{"compound": "Ba2SrSn3O9", "space_group": "#10", "system": "on the lattice of Ba2SrTi3O9", "method": "vdW-DF-cx", "calculated band gap [eV]": 2.17}
{"compound": "WMoCuAl5", "space_group": "#123", "system": "+0.8% biaxial strain in the (001) plane", "method": "PW91", "volume [Å³/atom]": 15.0}